With PET-OMAD-S (machine-learned potential), we obtain for Cs4I3F (Pm-3m) (remark: doubtful: the cell and its end members may not have kept one structure) an energy of mixing from CsF and CsI in the Fm-3m structure of 129.4 meV/atom.